First-principles data

| Crystal | Symmetry | Theory | Atomic volume [Å³/atom] |
|---|---|---|---|
| Sc4S (scandium sulfide) | R-3m | r²SCAN | 23 |
| NiPdAl2 | P4/mmm | r²SCAN | 13 |
| C26H39Cl2DyN2O4 | C2 | r²SCAN+rVV10 | 9 |
| ZrAtBr3 | Cc | r²SCAN+rVV10 | 36 |
| La-Ni-Rh-Zn compound La2NiRhZn4 | Amm2 | r²SCAN | 19 |
| K3Ac2ScS6 (potassium actinium scandium sulfide) | C2/m | r²SCAN+rVV10 | 28 |
| C11H10BrF3N2O3S | P-1 | r²SCAN+rVV10 | 11 |
| ordered Zr0.25Ti0.75Sb | R3 | r²SCAN | 20 |